Simulation summary

r²SCAN gives W (Im-3m) (under [111] uniaxial tensile stress) a ΔV/V0 at 15% tensile strain of 6.2 %, a ΔV/V0 at 17.5% tensile strain of 7.4 %, a ΔV/V0 at 20% tensile strain of 8.6 %, a ΔV/V0 at 22.5% tensile strain of 9.8 %, a ΔV/V0 at 25% tensile strain of 10.8 % and a ΔV/V0 at 27.5% tensile strain of 11.7 %.
r²SCAN gives Ge (Fd-3m) (in shear on (001) along [110], other stresses relaxed) a relative volume change at 21% shear strain of 1.2 %, a relative volume change at 24.5% shear strain of 1.2 %, a relative volume change at 26.8% shear strain of 1.1 %, a relative volume change at 28% shear strain of 1.0 %, a relative volume change at 29.8% shear strain of 0.8 % and a relative volume change at 31.5% shear strain of 0.5 %.
r²SCAN gives Rh (Fm-3m) (compression ∥ [111], all other σij = 0) (remark: run without spin, though a magnetic state lies lower at the highest stress; past the first instability in r2SCAN) a ΔV/V0 at a compressive strain of 17% of -0.1 % and a ΔV/V0 at a compressive strain of 18% of 2.7 %.
r²SCAN predicts that InP (F-43m) (shear plane (111), shear direction [11-2], constant isotropic confining pressure 8 GPa, all other stresses relaxed, stress and strain zeroed after pressurization) has a relative volume change at 1.4% shear strain of 0.0 %, a relative volume change at 3.5% shear strain of 0.0 %, a relative volume change at 7% shear strain of -0.2 %, a relative volume change at 10.5% shear strain of -0.4 %, a relative volume change at 14% shear strain of -0.7 % and a relative volume change at 17.5% shear strain of -1.1 %.
r²SCAN gives ZrN (Fm-3m) ((001)[110] shear loading, all other σij = 0) a relative volume change at 1.4% shear strain of 0.0 %, a relative volume change at 3.5% shear strain of 0.0 %, a relative volume change at 7% shear strain of 0.0 %, a relative volume change at 10.5% shear strain of 0.0 %, a relative volume change at 14% shear strain of 0.0 % and a relative volume change at 17.5% shear strain of 0.0 %.
r²SCAN gives CoSi2 (Fm-3m) (fluorite-type structure, in uniaxial strain normal to (100), lateral lattice held) (remark: run without spin, though a magnetic state lies lower at the highest stress) a ΔV/V0 at 18% tensile strain of 18.0 %, a ΔV/V0 at 21% tensile strain of 21.0 % and a ΔV/V0 at 24% tensile strain of 24.0 %.
r²SCAN predicts that Ru (P63/mmc) (in uniaxial strain normal to (11-20), lateral lattice held) (remark: past the first instability in r2SCAN) has a ΔV/V0 at 12% tensile strain of 12.0 %, a ΔV/V0 at 15% tensile strain of 15.0 %, a ΔV/V0 at 18% tensile strain of 18.0 %, a ΔV/V0 at 21% tensile strain of 21.0 % and a ΔV/V0 at 24% tensile strain of 24.0 %.
r²SCAN predicts that Al (Fm-3m) ([111] tensile test at a constant confining pressure of 4 GPa, other stresses relaxed, stress and strain measured from the hydrostatically compressed state) (remark: past the first instability in r2SCAN) has a ΔV/V0 at 17.5% tensile strain of 11.0 %, a ΔV/V0 at 20% tensile strain of 12.9 %, a ΔV/V0 at 22.5% tensile strain of 14.8 %, a ΔV/V0 at 25% tensile strain of 16.7 %, a ΔV/V0 at 27.5% tensile strain of 18.7 % and a ΔV/V0 at 30% tensile strain of 20.6 %.
r²SCAN gives Pt (Fm-3m) (under [110] uniaxial tensile stress) (remark: a lower, probably false magnetic state was set aside) a ΔV/V0 at 1% tensile strain of 0.1 %, a ΔV/V0 at 1.75% tensile strain of 0.2 %, a ΔV/V0 at 2.1% tensile strain of 0.3 %, a ΔV/V0 at 2.5% tensile strain of 0.3 %, a ΔV/V0 at 3% tensile strain of 0.3 % and a ΔV/V0 at 3.8% tensile strain of 0.4 %.
r²SCAN gives LiNbO3 (R3c) (LiNbO3-type structure, in compression along [0001], other stresses relaxed) (remark: past the first instability in r2SCAN) a ΔV/V0 at a compressive strain of 18% of -9.6 %, a ΔV/V0 at a compressive strain of 20% of -11.1 %, a ΔV/V0 at a compressive strain of 22% of -13.1 %, a ΔV/V0 at a compressive strain of 24% of -15.4 %, a ΔV/V0 at a compressive strain of 26% of -17.8 % and a ΔV/V0 at a compressive strain of 26.5% of -18.4 %.
r²SCAN predicts that an ordered alloy with Be substituting for 1 of 8 Ga atoms in GaAs (F-43m) (electrically neutral F-43m cell of Ga7BeAs8, shear loading along [11-2] on (111), fully relaxed apart from the imposed shear) has a relative volume change at 21% shear strain of -0.9 %, a relative volume change at 24.5% shear strain of -1.2 %, a relative volume change at 28% shear strain of -1.6 %, a relative volume change at 31.5% shear strain of -2.1 %, a relative volume change at 35% shear strain of -2.6 % and a relative volume change at 38.5% shear strain of -3.3 %.
r²SCAN predicts that NiSi (Pnma) (MnP-type structure, axes b < a < c, in compression along [010], other stresses relaxed) has a ΔV/V0 at a compressive strain of 6% of -0.5 %.
r²SCAN gives SiO2 (P3121) (α-quartz structure, in biaxial tension in (10-10), equal strains in the plane, free along its normal) a relative volume change at 6.2% biaxial strain of 12.0 %, a relative volume change at 6.5% biaxial strain of 12.2 %, a relative volume change at 7% biaxial strain of 12.7 %, a relative volume change at 8% biaxial strain of 13.6 %, a relative volume change at 10% biaxial strain of 15.4 % and a relative volume change at 12% biaxial strain of 17.1 %.
r²SCAN gives Si3N4 (P63/m) (β-Si3N4 structure, uniaxial compression along [2-1-10], all other stress components relaxed) a ΔV/V0 at a compressive strain of 0.8% of -0.4 %, a ΔV/V0 at a compressive strain of 2% of -0.9 %, a ΔV/V0 at a compressive strain of 4% of -1.9 %, a ΔV/V0 at a compressive strain of 6% of -2.8 %, a ΔV/V0 at a compressive strain of 8% of -3.8 % and a ΔV/V0 at a compressive strain of 10% of -4.8 %.
r²SCAN predicts that AuAl2 (Fm-3m) (fluorite-type structure, in tension along [110], other stresses relaxed) has a ΔV/V0 at 1% tensile strain of 0.3 %, a ΔV/V0 at 2.5% tensile strain of 1.0 %, a ΔV/V0 at 5% tensile strain of 2.2 %, a ΔV/V0 at 7.5% tensile strain of 3.6 %, a ΔV/V0 at 10% tensile strain of 5.2 % and a ΔV/V0 at 12.5% tensile strain of 6.8 %.
r²SCAN gives an ordered alloy with Y on 1 of 6 Al sites in AlN (P63mc) (wurtzite structure, neutral Al5YN6 cell of symmetry P31m, in tension along [0001], other stresses relaxed) a ΔV/V0 at 1% tensile strain of 0.5 %, a ΔV/V0 at 2.5% tensile strain of 1.4 %, a ΔV/V0 at 5% tensile strain of 2.9 %, a ΔV/V0 at 7.5% tensile strain of 4.5 %, a ΔV/V0 at 10% tensile strain of 6.2 % and a ΔV/V0 at 12.5% tensile strain of 8.0 %.
r²SCAN gives LiTaO3 (R3c) (structure type LiNbO3, shear plane (0001), shear direction [-1100], other σij = 0) (remark: past the first instability in r2SCAN) a relative volume change at 17.5% shear strain of 3.8 %, a relative volume change at 18.4% shear strain of 4.4 %, a relative volume change at 19.2% shear strain of 5.0 %, a relative volume change at 21% shear strain of 6.2 % and a relative volume change at 24.5% shear strain of 8.5 %.
r²SCAN gives SiC (P63mc) (4H polytype, in compression along [2-1-10], other stresses relaxed) a ΔV/V0 at a compressive strain of 12% of -9.5 %, a ΔV/V0 at a compressive strain of 14% of -11.2 % and a ΔV/V0 at a compressive strain of 16% of -12.9 %.
r²SCAN gives MgO (Fm-3m) (in tension along [111], other stresses relaxed) (remark: past the first instability in r2SCAN) a ΔV/V0 at 47.5% tensile strain of 58.9 % and a ΔV/V0 at 50% tensile strain of 62.8 %.
r²SCAN gives NiAl (Pm-3m) (under [111] uniaxial tensile stress) (remark: past the first instability in r2SCAN) a ΔV/V0 at 30% tensile strain of 15.6 %.
r2SCAN+rVV10 gives C (P63/mmc) (graphitic lattice, stretched along [0001], otherwise stress-free) a ΔV/V0 at 1% tensile strain of 1.0 %, a ΔV/V0 at 2.5% tensile strain of 2.5 %, a ΔV/V0 at 5% tensile strain of 5.0 %, a ΔV/V0 at 7.5% tensile strain of 7.5 %, a ΔV/V0 at 10% tensile strain of 10.1 % and a ΔV/V0 at 12.5% tensile strain of 12.6 %.
r²SCAN gives MoP (P-6m2) (WC-type structure, in tension along [10-10], other stresses relaxed) a ΔV/V0 at 15% tensile strain of 7.9 %, a ΔV/V0 at 17.5% tensile strain of 8.9 %, a ΔV/V0 at 18.4% tensile strain of 9.3 %, a ΔV/V0 at 20% tensile strain of 9.8 % and a ΔV/V0 at 22.5% tensile strain of 10.2 %.
r²SCAN gives an ordered alloy with Sn on 1 of 32 Si sites in Si (Fd-3m) (neutral Si31Sn cell of symmetry I-43m, in shear on (111) along [11-2], other stresses relaxed) a relative volume change at 1.4% shear strain of 0.0 %, a relative volume change at 3.5% shear strain of 0.0 %, a relative volume change at 7% shear strain of -0.1 %, a relative volume change at 10.5% shear strain of -0.3 %, a relative volume change at 14% shear strain of -0.6 % and a relative volume change at 17.5% shear strain of -1.0 %.
r²SCAN predicts that Ga2O3 (C2/m) (β-gallia-type structure, axes b < c < a, β = 104°, in shear on (100) along [011], other stresses relaxed) has a relative volume change at 1.4% shear strain of 0.0 %, a relative volume change at 3.5% shear strain of -0.1 %, a relative volume change at 7% shear strain of -0.2 %, a relative volume change at 10.5% shear strain of -0.3 %, a relative volume change at 14% shear strain of -0.4 % and a relative volume change at 17.5% shear strain of -0.4 %.
r²SCAN predicts that HfO2 (P21/c) (baddeleyite structure, axes a < b < c, β = 100°, in biaxial tension in (001), equal strains in the plane, free along its normal) has a relative volume change at 0.8% biaxial strain of 0.9 %, a relative volume change at 2% biaxial strain of 2.2 %, a relative volume change at 4% biaxial strain of 4.7 %, a relative volume change at 5% biaxial strain of 6.2 %, a relative volume change at 5.5% biaxial strain of 6.9 % and a relative volume change at 5.7% biaxial strain of 7.4 %.
r²SCAN gives MoSi2 (I4/mmm) (C11b crystal, shear plane (013), shear direction [100], cell otherwise free to relax) a relative volume change at 1.4% shear strain of 0.0 %, a relative volume change at 3.5% shear strain of 0.1 %, a relative volume change at 7% shear strain of 0.4 %, a relative volume change at 10.5% shear strain of 0.9 %, a relative volume change at 14% shear strain of 1.7 % and a relative volume change at 17.5% shear strain of 2.6 %.
r²SCAN predicts that ZrB2 (P6/mmm) (AlB2-type structure, in shear on (11-22) along [-1-123], other stresses relaxed) has a relative volume change at 21% shear strain of 3.0 %, a relative volume change at 24.5% shear strain of 3.9 %, a relative volume change at 28% shear strain of 4.9 %, a relative volume change at 31.5% shear strain of 6.0 %, a relative volume change at 35% shear strain of 7.3 % and a relative volume change at 38.5% shear strain of 8.7 %.
r²SCAN gives TaN (P-6m2) (WC-type, uniaxial compression along [0001], other stress components relaxed) a ΔV/V0 at a compressive strain of 12% of -7.4 %, a ΔV/V0 at a compressive strain of 14% of -8.4 %, a ΔV/V0 at a compressive strain of 16% of -9.6 %, a ΔV/V0 at a compressive strain of 18% of -10.4 % and a ΔV/V0 at a compressive strain of 20% of -11.4 %.
r²SCAN predicts that Ta (Im-3m) (strained along the (111) plane normal, no lateral cell relaxation) (remark: past the first instability in r2SCAN) has a ΔV/V0 at 27% tensile strain of 27.0 %, a ΔV/V0 at 30% tensile strain of 30.0 %, a ΔV/V0 at 33% tensile strain of 33.0 %, a ΔV/V0 at 36% tensile strain of 36.0 %, a ΔV/V0 at 39% tensile strain of 39.0 % and a ΔV/V0 at 42% tensile strain of 42.0 %.
r²SCAN gives Ir (Fm-3m) (in hydrostatic tension) (remark: past the first instability in r2SCAN) a volumetric strain at 8% mean normal strain of 26.0 %, a volumetric strain at 10% mean normal strain of 33.1 %, a volumetric strain at 12% mean normal strain of 40.5 %, a volumetric strain at 14% mean normal strain of 48.2 %, a volumetric strain at 16% mean normal strain of 56.1 % and a volumetric strain at 18% mean normal strain of 64.3 %.
r²SCAN gives TiN (Fm-3m) (in shear on (110) along [1-10], other stresses relaxed) (remark: past the first instability in r2SCAN) a relative volume change at 14% shear strain of 3.0 %, a relative volume change at 17.5% shear strain of 4.6 %, a relative volume change at 21% shear strain of 6.4 % and a relative volume change at 24.5% shear strain of 8.3 %.
r²SCAN predicts that TaAl3 (I4/mmm) (D022 structure, in tension along [110], other stresses relaxed) has a ΔV/V0 at 15% tensile strain of 10.3 %, a ΔV/V0 at 17.5% tensile strain of 11.9 %, a ΔV/V0 at 20% tensile strain of 13.3 % and a ΔV/V0 at 22.5% tensile strain of 14.1 %.